r2SCAN meta-GGA gives bcc Mo(211) roughened by 0.5 monolayer of its own atoms on random lattice sites and then with 4.1 Cl atoms per nm², deposited at random and annealed (mean of 2 samples, 146 Å² surface cell) an average interfacial Mo-Cl bond length (added atoms to substrate) of 2.56 Å.